Mo1 W1 (Cmm2, no. 35) (under biaxial strain of +3% in the (001) plane, other dimensions fixed) was studied in WC, where its calculated band gap equals 0.00 eV.

Within LAK, bcc Nb (under uniaxial strain of -2% in the [001] direction) is found to have a density of states within about 0.2 eV of the Fermi level of 1.521 states/eV per atom, a mean Fermi velocity of 5.483 10⁵ m/s, an energy relative to the unstrained cell of 3.836 meV/atom and a uniaxial stress, positive in tension of -2.908 GPa.

Within r²SCAN, Al2 Fe2 Pd1 Rh1 Ti2 (P-4m2, no. 115) (remark: doubtful: it includes the strain energy of another functional's geometry) is found to have an energy of formation of -0.61 eV per atom.

F6 Li2 Pb1 (R3, no. 146) was studied in GGA-PBEsol, where its mean electron mass equals 1.05 electron masses.